Relaxed structures from a DFT study of an O vacancy near the interface of HfO2/SiO2 on Si(001)

They can include metastable forms and reference structures, such as a clean host or a free molecule. Learned potentials proposed many of the starting structures, and made any amorphous part.

A periodic cell (H4Hf33O129Si122, charge +2), relaxed in r2SCAN:
288
Lattice="10.8885 0 0 0 10.8885 0 1.0762 -0.3654 37.9438" pbc="T T T"
O 2.875 2.735 0.148
O 8.332 8.119 0.188
Si 9.476 9.274 0.227
Si 4.062 3.852 0.256
Si 2.029 7.058 0.307
Si 1.617 1.733 0.417
Si 4.127 9.395 0.386
Si 7.551 1.809 0.538
Si 7.207 6.986 0.49
Si 9.218 3.591 0.592
Si 0.269 8.152 1.509
Si 2.853 0.05 1.605
Si 5.703 2.779 1.632
Si 8.507 0.026 1.698
Si 3.047 5.476 1.679
Si 5.645 8.211 1.74
Si 8.331 5.392 1.782
Si 0.124 2.771 1.856
Si 4.298 1.382 2.954
Si 1.589 4.173 3.043
Si 9.809 6.804 2.967
Si 1.546 9.531 2.975
Si 7.055 9.585 3.028
Si 6.947 4.107 3.137
Si 4.352 6.809 3.103
Si 9.802 1.298 3.181
Si 5.651 0.037 4.378
Si 2.952 2.746 4.362
Si 8.366 2.712 4.434
Si 0.233 5.497 4.425
Si 2.925 8.193 4.377
Si 8.425 8.172 4.354
Si 5.657 5.469 4.515
Si 0.275 10.836 4.482
Si 4.302 9.549 5.745
Si 1.623 1.378 5.767
Si 6.998 1.37 5.773
Si 4.269 4.087 5.787
Si 9.752 4.099 5.757
Si 1.583 6.849 5.769
Si 7.072 6.84 5.78
Si 9.752 9.502 5.782
Si 8.377 0 7.112
Si 0.23 2.732 7.125
Si 5.651 2.736 7.137
Si 2.925 5.474 7.131
Si 5.677 8.194 7.129
Si 2.966 0.023 7.152
Si 8.405 5.454 7.154
Si 0.218 8.163 7.161
Si 4.326 1.383 8.515
Si 9.73 1.366 8.467
Si 1.575 4.117 8.484
Si 7.013 4.089 8.49
Si 4.309 6.814 8.482
Si 9.753 6.812 8.527
Si 1.584 9.534 8.489
Si 7.039 9.548 8.495
Si 11.068 -0.018 9.833
Si 2.965 2.786 9.841
Si 5.703 0.027 9.871
Si 8.358 2.71 9.856
Si 5.66 5.45 9.867
Si 11.108 5.446 9.885
Si 2.962 8.184 9.858
Si 8.377 8.178 9.882
Si 1.573 1.38 11.073
Si 9.693 4.09 11.193
Si 1.594 6.824 11.213
Si 6.998 6.82 11.226
Si 4.364 9.537 11.195
Si 7.035 1.36 11.286
Si 4.327 4.107 11.273
Si 9.714 9.539 11.266
Si 2.975 0.086 12.419
Si 11.069 2.657 12.444
Si 2.971 5.517 12.611
Si 8.348 5.461 12.593
Si 5.687 8.186 12.645
Si 11.116 8.172 12.589
Si 8.335 -0.04 12.705
Si 5.685 2.73 12.67
Si 1.533 4.047 13.714
Si 1.675 9.603 13.752
Si 4.288 1.313 13.944
Si 9.792 1.323 13.928
Si 9.741 6.816 13.943
Si 7.018 4.121 14.038
Si 4.252 6.926 14.05
Si 7.005 9.486 14.166
Si 2.623 2.523 15.081
Si 10.948 5.184 15.096
Si 0.561 0.18 15.183
Si 8.735 2.962 15.209
Si 3.278 8.776 15.248
Si 5.845 5.769 15.329
Si 5.101 10.408 15.265
Si 8.245 7.847 15.48
O 1.569 1.391 15.609
O 9.855 4.078 15.68
O 7.062 6.764 15.763
H 0.856 5.809 16.174
O 3.044 3.345 16.412
O 8.18 2.178 16.524
O 11.199 10.239 16.571
H 5.386 -0.047 16.662
O 5.09 5.429 16.726
O 2.483 8.646 16.702
O 8.908 8.106 16.96
Si 1.277 9.356 17.559
O 6.465 3.568 17.85
Si 7.841 2.727 18.015
Si 2.576 3.387 17.966
O 10.021 5.914 17.974
O 1.052 3.98 18.08
Si 5.298 4.654 18.125
Si 9.778 7.501 18.207
O 11.216 8.242 18.241
O 9.206 3.481 18.504
O 2.67 1.897 18.558
O 3.815 4.214 18.641
Si 10.486 4.501 18.65
O 1.958 10.264 18.707
O 7.406 1.529 18.981
O 5.936 5.569 19.297
Si 2.059 0.772 19.53
O 8.986 7.727 19.631
O 11.446 1.297 19.887
O 6.653 10.082 19.973
O 10.704 4.763 20.218
Si 7.516 0.556 20.254
O 9.116 0.276 20.414
Si 6.359 5.189 20.815
O 2.923 0.599 20.878
Si 10.374 1.046 21.045
O 7.805 4.54 21.094
Si 9.176 7.992 21.226
Hf 5.979 8.81 21.298
O 5.26 4.154 21.446
O 6.347 6.663 21.515
O 10.339 8.967 21.573
O 7.071 1.211 21.654
O 3.234 5.76 21.671
Hf 9.695 4.472 21.825
O 10.008 2.426 21.895
O 4.132 8.238 21.904
O 7.83 8.57 22.045
O 9.306 6.588 22.091
O 1.53 7.708 22.134
O 2.822 3.152 22.18
Si 3.867 4.369 22.205
O 11.025 0.293 22.328
Si 2.989 7.189 22.368
O 5.385 10.279 22.57
Hf 3.12 1.048 22.792
O 11.263 4.817 23.148
Hf 0.671 9.243 23.105
Hf 7.547 6.633 23.325
O 2.561 9.966 23.284
Hf 6.558 0.856 23.534
O 4.885 1.968 23.584
O 1.562 1.824 23.744
O 6.435 5.006 23.841
Hf 10.407 1.552 23.947
O 3.816 4.6 23.866
O 8.827 4.869 23.948
O 8.38 1.998 24.013
O 3.31 7.207 24.047
O 5.852 7.61 24.056
Hf 4.417 9.19 24.106
Hf 1.816 3.838 24.178
O 11.426 7.837 24.639
Hf 10.394 6.043 24.717
O 10.602 10.611 24.725
O 8.688 7.462 24.779
O 6.175 10.158 24.894
O 3.677 0.362 25.049
Hf 7.477 3.616 25.019
Hf 5.012 5.93 25.002
O 10.969 3.077 25.266
O 1.34 5.492 25.464
O 6.555 1.679 25.557
Hf 4.514 2.212 25.713
O 2.686 3.023 25.918
O 5.554 4.019 25.975
Hf 2.118 7.333 25.979
O 3.686 8.783 26.012
O 6.661 6.279 26.349
O 3.715 6.046 26.516
O 8.548 9.795 26.503
O 9.741 5.994 26.593
Hf 6.77 -0.222 26.752
Hf 8.252 7.61 26.763
O 1.256 9.135 26.834
Hf 10.476 10.409 26.761
O 1.414 0.783 26.857
O 7.962 3.763 26.919
Hf 2.989 10.49 26.869
O 9.891 1.446 27.036
Hf 0.914 2.723 27.151
O 4.66 0.898 27.358
O 6.45 8.835 27.567
Hf 6.482 4.923 27.92
O 9.954 7.997 27.933
O 1.862 6.896 28.053
O 7.221 1.13 28.227
O 10.359 3.913 28.205
O 2.212 3.825 28.337
Hf 8.839 2.5 28.353
O 4.88 3.677 28.543
Hf 3.333 5.509 28.483
O 8.008 6.19 28.559
Hf 9.934 5.875 28.699
O 5.181 6.402 28.843
O 2.753 9.692 28.822
Hf 11.707 8.533 28.928
O 10.615 10.346 28.873
Hf 5.557 1.864 29.231
O 0.939 1.884 29.365
O 7.316 3.503 29.431
Hf 5.668 8.353 29.366
O 5.309 10.44 29.705
O 3.684 1.49 29.927
O 10.929 7.047 30.092
Hf 2.353 3.005 30.195
O 9.301 1.893 30.26
O 2.842 5.251 30.399
O 7.262 8.231 30.39
Hf 3.477 10.336 30.522
Hf 10.883 0.508 30.55
O 9.625 4.702 30.781
O 4.257 8.393 30.899
O 1.003 9.353 30.862
O 5.927 2.383 31.261
Hf 8.01 3.272 31.377
O 1.897 0.835 31.638
O 1.146 3.724 31.722
Si 7.57 8.446 31.949
O 3.624 3.408 31.982
Si 10.707 4.616 31.977
O 7.077 4.926 32.059
Hf 10.94 7.983 32.062
O 9.827 -0.115 32.178
O 9.011 7.838 32.245
O 7.343 9.986 32.356
Si 4.871 2.525 32.493
Hf 2.732 5.191 32.469
O 11.441 6 32.477
O 7.974 1.738 32.63
O 3.131 9.775 32.718
O 6.406 7.577 32.783
Si 8.413 0.219 32.901
O 4.208 1.085 32.884
Si 2.701 0.43 33.015
O 4.727 5.887 32.987
Hf 4.157 7.985 32.953
O 9.872 3.768 33.123
Si 6.383 5.896 33.105
O 5.458 3.257 33.829
O 11.172 8.679 33.9
O 1.901 0.756 34.344
O 2.338 5.141 34.399
O 8.323 0.062 34.529
O 7.198 5.813 34.507
O 3.273 7.571 34.675
Si 10.03 3.488 34.762
O 11.535 2.891 35.118
O 8.825 2.529 35.219
O 9.216 7.479 35.234
O 3.512 2.498 35.331
Si 10.722 8.128 35.343
Si 5.14 2.752 35.362
O 9.645 4.93 35.386
Si 2.352 6.413 35.388
Si 7.869 1.249 35.531
O 6.247 1.545 35.51
Si 1.969 1.944 35.457
Si 8.473 6.062 35.498
O 11.755 6.95 35.737
O 5.462 3.778 36.596
O 10.797 9.225 36.573
O 2.872 5.907 36.846
O 1.88 1.254 36.924
O 8.221 0.794 37.033
O 7.817 6.027 36.985
H 5.865 9.615 37.134
H 10.807 3.652 37.222
O 4.129 7.895 37.829

A periodic cell (H4Hf33O129Si122), relaxed in r2SCAN:
288
Lattice="10.8885 0 0 0 10.8885 0 1.0762 -0.3654 37.9438" pbc="T T T"
O 2.862 2.727 0.132
O 8.32 8.115 0.184
Si 9.464 9.271 0.247
Si 4.045 3.848 0.262
Si 2.006 7.052 0.34
Si 1.601 1.729 0.414
Si 4.109 9.386 0.399
Si 7.199 6.979 0.493
Si 7.534 1.806 0.556
Si 9.199 3.586 0.602
Si 0.251 8.151 1.521
Si 2.835 0.047 1.603
Si 5.686 2.779 1.633
Si 8.494 0.022 1.704
Si 3.036 5.467 1.687
Si 5.635 8.202 1.738
Si 8.315 5.39 1.786
Si 0.114 2.765 1.85
Si 4.282 1.378 2.961
Si 9.793 6.8 2.983
Si 1.535 9.529 2.987
Si 7.041 9.579 3.037
Si 6.933 4.103 3.144
Si 1.575 4.164 3.054
Si 4.343 6.802 3.112
Si 9.792 1.295 3.187
Si 5.636 0.03 4.376
Si 2.938 2.741 4.362
Si 8.354 2.707 4.43
Si 0.223 5.493 4.426
Si 2.916 8.187 4.375
Si 8.411 8.169 4.357
Si 5.649 5.467 4.519
Si 0.264 10.836 4.485
Si 1.614 1.375 5.777
Si 6.986 1.366 5.776
Si 4.257 4.082 5.792
Si 9.74 4.094 5.763
Si 1.572 6.847 5.775
Si 7.062 6.837 5.791
Si 4.289 9.543 5.753
Si 9.739 9.5 5.788
Si 8.366 -0.002 7.108
Si 0.219 2.729 7.122
Si 5.641 2.732 7.132
Si 2.914 5.472 7.127
Si 5.666 8.191 7.128
Si 2.956 0.019 7.151
Si 8.397 5.451 7.153
Si 0.208 8.16 7.157
Si 4.318 1.381 8.518
Si 9.721 1.363 8.47
Si 1.565 4.116 8.486
Si 7.003 4.085 8.492
Si 4.298 6.81 8.486
Si 9.746 6.808 8.532
Si 1.573 9.531 8.493
Si 7.03 9.547 8.499
Si 11.059 -0.02 9.827
Si 8.35 2.708 9.848
Si 2.957 2.784 9.834
Si 5.696 0.025 9.865
Si 5.651 5.447 9.859
Si 11.099 5.443 9.881
Si 2.953 8.181 9.853
Si 8.369 8.177 9.875
Si 1.564 1.381 11.074
Si 9.684 4.085 11.195
Si 1.586 6.821 11.216
Si 6.99 6.817 11.224
Si 4.354 9.538 11.197
Si 7.028 1.36 11.286
Si 4.319 4.106 11.272
Si 9.707 9.537 11.267
Si 2.967 0.086 12.406
Si 11.061 2.656 12.434
Si 2.965 5.515 12.606
Si 8.34 5.461 12.579
Si 5.679 8.183 12.633
Si 11.11 8.174 12.581
Si 8.33 -0.038 12.698
Si 5.678 2.729 12.66
Si 1.528 4.041 13.714
Si 1.668 9.608 13.752
Si 4.279 1.313 13.937
Si 9.785 1.325 13.931
Si 9.733 6.815 13.938
Si 7.012 4.121 14.035
Si 4.251 6.921 14.051
Si 7 9.483 14.16
Si 2.621 2.518 15.071
Si 10.938 5.182 15.08
Si 0.556 0.184 15.171
Si 8.728 2.968 15.194
Si 3.275 8.774 15.231
Si 5.092 10.401 15.249
Si 5.845 5.767 15.316
Si 8.238 7.847 15.465
O 1.567 1.39 15.619
O 9.845 4.082 15.687
O 7.057 6.765 15.773
H 0.843 5.808 16.161
O 3.048 3.338 16.41
O 8.174 2.188 16.522
H 5.368 -0.054 16.649
O 11.193 10.248 16.572
O 5.099 5.418 16.724
O 2.484 8.652 16.698
O 8.905 8.105 16.954
Si 1.277 9.363 17.546
O 6.465 3.56 17.883
Si 7.847 2.725 18.013
Si 2.58 3.387 17.958
O 10.022 5.918 17.986
O 1.056 3.981 18.083
Si 5.3 4.655 18.125
Si 9.778 7.508 18.197
O 11.216 8.248 18.236
O 9.21 3.48 18.51
O 2.673 1.901 18.567
O 3.815 4.216 18.64
Si 10.489 4.502 18.648
O 1.955 10.265 18.706
O 7.428 1.518 18.977
O 5.934 5.577 19.298
Si 2.061 0.77 19.529
O 8.99 7.74 19.627
O 11.449 1.296 19.892
O 6.658 10.082 19.98
O 10.711 4.759 20.219
Si 7.523 0.556 20.257
O 9.121 0.272 20.431
Si 6.37 5.194 20.812
O 2.925 0.596 20.879
Si 10.381 1.047 21.053
O 7.815 4.541 21.087
Si 9.183 7.997 21.222
Hf 5.987 8.811 21.308
O 5.269 4.162 21.445
O 6.364 6.668 21.514
O 10.351 8.965 21.577
O 7.073 1.216 21.653
O 3.241 5.764 21.667
Hf 9.705 4.475 21.828
O 10.017 2.429 21.9
O 4.136 8.241 21.887
O 9.31 6.591 22.082
O 1.537 7.708 22.139
O 7.842 8.577 22.05
O 2.834 3.153 22.177
Si 3.875 4.374 22.203
O 11.032 0.293 22.334
Si 2.998 7.194 22.368
O 5.387 10.284 22.574
Hf 3.132 1.047 22.794
O 11.274 4.821 23.148
Hf 0.677 9.243 23.114
Hf 7.563 6.642 23.331
O 2.568 9.964 23.284
Hf 6.567 0.859 23.538
O 4.894 1.972 23.581
O 1.572 1.823 23.739
O 6.451 5.015 23.831
O 3.825 4.609 23.861
O 8.84 4.873 23.949
Hf 10.418 1.553 23.959
O 8.391 1.998 24.009
O 3.326 7.215 24.043
O 5.864 7.62 24.047
Hf 4.424 9.2 24.117
Hf 1.826 3.838 24.181
O 11.438 7.834 24.645
Hf 10.407 6.04 24.733
O 10.607 10.609 24.724
O 8.704 7.46 24.788
O 6.195 10.159 24.893
O 3.696 0.355 25.041
Hf 7.484 3.618 25.019
Hf 5.025 5.933 24.997
O 10.983 3.082 25.265
O 1.359 5.492 25.465
O 6.566 1.682 25.551
Hf 4.526 2.21 25.717
O 2.701 3.019 25.908
O 5.565 4.019 25.952
Hf 2.135 7.332 25.992
O 3.697 8.786 26.017
O 6.678 6.277 26.339
O 3.736 6.044 26.51
O 8.567 9.785 26.516
O 9.763 5.998 26.606
Hf 6.784 -0.234 26.761
O 1.427 0.785 26.834
Hf 8.27 7.6 26.782
O 1.26 9.134 26.839
Hf 10.49 10.423 26.773
O 7.974 3.768 26.912
Hf 2.996 10.489 26.883
O 9.898 1.456 27.026
Hf 0.929 2.725 27.169
O 4.671 0.894 27.347
O 6.461 8.828 27.564
Hf 6.492 4.925 27.919
O 9.957 7.974 27.979
O 1.907 6.915 28.052
O 7.239 1.135 28.208
O 10.369 3.92 28.203
O 2.229 3.825 28.32
Hf 8.852 2.504 28.361
O 4.893 3.68 28.509
Hf 3.354 5.507 28.497
O 8.014 6.186 28.56
Hf 9.944 5.87 28.738
O 2.755 9.725 28.832
O 5.206 6.403 28.85
Hf 0.826 8.532 28.945
O 10.614 10.349 28.861
Hf 5.571 1.869 29.227
O 0.941 1.887 29.329
O 7.311 3.496 29.42
Hf 5.714 8.356 29.395
O 5.352 10.471 29.68
O 3.698 1.506 29.907
O 11.017 6.999 30.095
Hf 2.355 3.014 30.205
O 9.297 1.896 30.258
O 2.842 5.201 30.382
O 7.341 8.251 30.362
Hf 3.528 10.353 30.523
Hf 10.895 0.516 30.553
O 9.592 4.703 30.765
O 4.308 8.442 30.885
O 0.967 9.372 30.854
O 5.907 2.4 31.249
Hf 7.981 3.259 31.392
O 1.898 0.865 31.606
O 1.099 3.69 31.684
Si 7.661 8.415 31.934
O 3.603 3.423 31.986
Si 10.668 4.574 31.965
O 7.06 4.9 32.072
Hf 11.081 7.941 32.102
O 9.88 0.002 32.224
O 9.124 7.835 32.191
O 7.437 9.957 32.344
Si 4.845 2.539 32.486
Hf 2.674 5.247 32.487
O 11.395 5.927 32.519
O 7.918 1.725 32.633
O 6.484 7.55 32.725
O 3.074 9.78 32.684
O 4.197 1.076 32.843
Si 8.435 0.231 32.916
Si 2.68 0.439 32.99
O 4.728 5.909 32.995
Hf 4.032 7.946 32.958
O 9.823 3.716 33.098
Si 6.382 5.914 33.097
O 5.446 3.242 33.829
O 11.167 8.709 33.921
O 1.886 0.767 34.321
O 2.361 5.16 34.424
O 8.319 0.07 34.542
O 7.195 5.811 34.504
Si 10.006 3.478 34.749
O 3.301 7.61 34.767
O 11.515 2.889 35.097
O 8.799 2.535 35.229
O 9.212 7.484 35.232
O 3.496 2.494 35.32
O 9.644 4.934 35.346
Si 1.952 1.945 35.447
Si 5.124 2.752 35.365
Si 2.365 6.434 35.417
Si 10.716 8.139 35.358
Si 7.85 1.248 35.545
O 6.228 1.541 35.52
Si 8.47 6.065 35.49
O 11.751 6.958 35.734
O 5.443 3.777 36.596
O 10.788 9.229 36.591
O 1.863 1.256 36.912
O 2.838 5.898 36.882
O 8.207 0.795 37.044
O 7.828 6.014 36.981
H 5.843 9.6 37.141
H 10.771 3.638 37.22
O 4.109 7.884 37.851

A periodic cell (H4Hf33O129Si122, charge +1, net moment 1 μB), relaxed in r2SCAN:
288
Lattice="10.8885 0 0 0 10.8885 0 1.0762 -0.3654 37.9438" pbc="T T T"
O 2.881 2.728 0.113
O 8.333 8.111 0.153
Si 9.476 9.27 0.242
Si 4.064 3.848 0.273
Si 2.029 7.061 0.323
Si 1.625 1.732 0.432
Si 4.124 9.39 0.396
Si 7.207 6.988 0.505
Si 7.551 1.807 0.556
Si 9.214 3.586 0.605
Si 0.267 8.151 1.509
Si 2.853 0.046 1.608
Si 5.702 2.776 1.635
Si 8.507 0.021 1.7
Si 3.049 5.474 1.679
Si 5.645 8.21 1.743
Si 8.328 5.393 1.782
Si 0.13 2.77 1.855
Si 4.297 1.379 2.965
Si 9.808 6.802 2.977
Si 1.547 9.528 2.984
Si 7.054 9.584 3.039
Si 6.948 4.105 3.143
Si 1.589 4.173 3.054
Si 4.354 6.805 3.111
Si 9.806 1.294 3.184
Si 5.65 0.034 4.379
Si 2.952 2.745 4.36
Si 8.368 2.707 4.428
Si 0.235 5.498 4.425
Si 2.927 8.188 4.374
Si 8.425 8.172 4.354
Si 5.661 5.467 4.516
Si 0.276 10.835 4.482
Si 1.626 1.377 5.772
Si 7 1.37 5.776
Si 4.269 4.085 5.791
Si 9.752 4.096 5.76
Si 1.584 6.85 5.776
Si 7.074 6.839 5.787
Si 4.301 9.545 5.751
Si 9.751 9.501 5.787
Si 2.967 0.022 7.148
Si 8.378 0 7.106
Si 0.231 2.731 7.119
Si 5.652 2.735 7.131
Si 2.925 5.474 7.125
Si 8.408 5.453 7.149
Si 5.678 8.192 7.125
Si 0.22 8.163 7.157
Si 4.328 1.383 8.515
Si 9.732 1.365 8.468
Si 1.576 4.117 8.483
Si 7.014 4.088 8.49
Si 4.309 6.812 8.484
Si 9.756 6.81 8.529
Si 1.584 9.534 8.491
Si 7.041 9.549 8.496
Si 11.069 -0.018 9.825
Si 8.36 2.71 9.845
Si 2.967 2.786 9.831
Si 2.963 8.183 9.85
Si 5.705 0.027 9.862
Si 5.661 5.449 9.856
Si 11.109 5.445 9.877
Si 8.379 8.18 9.872
Si 1.574 1.383 11.071
Si 9.694 4.088 11.191
Si 1.595 6.824 11.213
Si 7 6.82 11.22
Si 4.363 9.54 11.194
Si 7.038 1.362 11.281
Si 4.328 4.108 11.268
Si 9.717 9.539 11.264
Si 2.976 0.088 12.403
Si 11.07 2.658 12.43
Si 2.973 5.516 12.602
Si 8.35 5.465 12.574
Si 5.688 8.186 12.629
Si 11.119 8.175 12.578
Si 8.338 -0.036 12.694
Si 5.687 2.73 12.655
Si 1.535 4.043 13.71
Si 1.676 9.61 13.749
Si 4.289 1.314 13.934
Si 9.793 1.328 13.927
Si 9.74 6.818 13.936
Si 7.021 4.124 14.027
Si 4.258 6.923 14.045
Si 7.007 9.487 14.156
Si 2.628 2.517 15.064
Si 10.945 5.184 15.076
Si 0.564 0.187 15.166
Si 8.736 2.973 15.186
Si 3.283 8.774 15.227
Si 5.099 10.402 15.247
Si 5.854 5.77 15.307
Si 8.241 7.85 15.46
O 1.576 1.39 15.621
O 9.853 4.085 15.693
O 7.063 6.766 15.775
H 0.846 5.81 16.16
O 3.055 3.337 16.405
O 8.177 2.194 16.516
H 5.375 -0.054 16.648
O 11.198 10.25 16.57
O 5.106 5.415 16.717
O 2.489 8.65 16.697
O 8.905 8.108 16.955
Si 1.28 9.36 17.536
Si 2.583 3.388 17.948
O 6.464 3.557 17.898
Si 7.849 2.726 18.003
O 10.023 5.919 17.987
O 1.057 3.978 18.082
Si 5.298 4.654 18.114
Si 9.781 7.51 18.188
O 11.218 8.251 18.239
O 9.209 3.48 18.517
O 2.675 1.906 18.568
O 3.813 4.219 18.639
Si 10.491 4.5 18.633
O 1.955 10.261 18.706
O 7.44 1.516 18.973
O 5.924 5.577 19.298
Si 2.056 0.77 19.514
O 8.996 7.733 19.631
O 11.443 1.296 19.886
O 6.657 10.083 19.978
Si 7.522 0.557 20.25
O 10.709 4.754 20.213
O 9.115 0.262 20.45
Si 6.35 5.184 20.807
O 2.913 0.599 20.876
Si 10.381 1.043 21.047
O 7.8 4.547 21.108
Si 9.177 7.987 21.221
Hf 5.98 8.8 21.283
O 5.257 4.149 21.45
O 6.333 6.654 21.523
O 7.061 1.219 21.647
O 10.328 8.968 21.602
O 3.232 5.76 21.678
Hf 9.699 4.47 21.806
O 10.011 2.421 21.904
O 4.134 8.238 21.923
O 7.823 8.554 22.041
O 9.311 6.584 22.095
O 1.529 7.709 22.143
O 2.813 3.155 22.185
Si 3.864 4.366 22.206
O 11.046 0.296 22.332
Si 2.988 7.188 22.375
O 5.399 10.265 22.567
Hf 3.109 1.048 22.78
Hf 0.673 9.246 23.111
O 11.258 4.813 23.151
Hf 7.544 6.619 23.315
O 2.568 9.966 23.291
Hf 6.555 0.855 23.522
O 4.878 1.959 23.58
O 1.563 1.826 23.755
O 6.431 4.996 23.85
Hf 10.408 1.554 23.944
O 3.816 4.594 23.871
O 8.38 1.993 24.017
O 8.823 4.866 23.957
O 3.307 7.2 24.055
O 5.852 7.599 24.066
Hf 4.423 9.183 24.102
Hf 1.813 3.839 24.18
O 11.423 7.84 24.647
Hf 10.39 6.045 24.711
O 10.601 10.614 24.73
O 8.68 7.459 24.776
O 6.173 10.157 24.895
Hf 7.478 3.613 25.021
Hf 5.01 5.925 25.008
O 3.676 0.362 25.062
O 10.966 3.074 25.273
O 1.335 5.493 25.465
O 6.55 1.679 25.555
Hf 4.51 2.209 25.709
O 2.684 3.026 25.926
O 5.553 4.016 25.988
Hf 2.116 7.333 25.981
O 3.686 8.78 26.012
O 6.658 6.279 26.358
O 3.712 6.044 26.522
O 8.545 9.799 26.503
O 9.739 5.998 26.591
Hf 6.768 -0.215 26.749
Hf 8.251 7.61 26.758
O 1.259 9.137 26.838
Hf 10.476 10.405 26.764
O 1.415 0.781 26.867
O 7.961 3.763 26.924
Hf 2.993 10.489 26.871
O 9.892 1.442 27.047
Hf 0.915 2.721 27.153
O 4.662 0.902 27.363
O 6.443 8.845 27.571
Hf 6.484 4.923 27.926
O 9.957 8.008 27.922
O 1.857 6.892 28.058
O 7.219 1.134 28.232
O 10.361 3.915 28.205
O 2.21 3.829 28.346
Hf 8.84 2.501 28.358
Hf 3.333 5.511 28.489
O 4.88 3.683 28.561
O 8.011 6.193 28.561
Hf 9.936 5.879 28.696
O 5.179 6.406 28.843
O 2.761 9.686 28.827
Hf 0.821 8.535 28.932
O 10.619 10.346 28.882
Hf 5.557 1.866 29.241
O 0.942 1.885 29.373
O 7.323 3.509 29.438
Hf 5.653 8.359 29.364
O 5.305 10.443 29.722
O 3.68 1.49 29.928
O 10.913 7.059 30.089
Hf 2.353 3.004 30.199
O 9.311 1.897 30.262
O 2.851 5.267 30.41
O 7.24 8.226 30.395
Hf 3.469 10.338 30.532
Hf 10.883 0.508 30.557
O 9.637 4.711 30.779
O 4.245 8.387 30.906
O 1.014 9.35 30.869
O 5.926 2.392 31.265
Hf 8.022 3.282 31.386
O 1.899 0.832 31.645
O 1.155 3.737 31.729
O 3.62 3.398 31.991
Si 10.714 4.633 31.982
Si 7.552 8.45 31.952
O 7.078 4.939 32.052
Hf 10.911 8.002 32.071
O 9.815 -0.142 32.167
O 8.989 7.835 32.244
O 7.327 9.99 32.353
Si 4.878 2.524 32.506
Hf 2.746 5.172 32.478
O 11.457 6.023 32.466
O 7.984 1.734 32.611
O 3.141 9.777 32.726
O 6.394 7.584 32.798
Si 8.408 0.215 32.903
O 4.216 1.079 32.877
Si 2.705 0.433 33.026
O 4.728 5.886 32.979
Hf 4.174 7.993 32.964
O 9.873 3.784 33.12
Si 6.386 5.892 33.114
O 5.461 3.264 33.833
O 11.162 8.68 33.9
O 1.901 0.754 34.347
O 2.339 5.139 34.394
O 8.317 0.063 34.525
O 7.198 5.81 34.507
O 3.253 7.557 34.644
Si 10.031 3.49 34.77
O 11.538 2.89 35.101
O 8.82 2.527 35.19
O 9.209 7.478 35.216
O 3.511 2.501 35.308
Si 5.141 2.756 35.378
O 9.642 4.933 35.382
Si 2.342 6.405 35.4
Si 10.711 8.131 35.355
Si 7.868 1.25 35.54
O 6.246 1.542 35.494
Si 1.97 1.943 35.47
Si 8.47 6.065 35.515
O 11.742 6.94 35.712
O 5.467 3.78 36.597
O 10.801 9.223 36.573
O 2.87 5.914 36.845
O 1.884 1.253 36.925
O 8.231 0.803 37.031
O 7.809 6.03 36.988
H 5.863 9.608 37.14
H 10.783 3.627 37.217
O 4.128 7.893 37.813
